Ca2 Fe1 Ge3 Ir4 (#115), neutral Ge self-interstitial (Ge_{i}), 30 atoms per supercell; LDA (remark: not the ground state); density of states within about 0.4 eV of the Fermi level 0.530 states/eV per atom; spin polarisation near the Fermi level -17.69 %; net spin moment of the cell 6.933 μB; largest spin moment on one atom 2.706 μB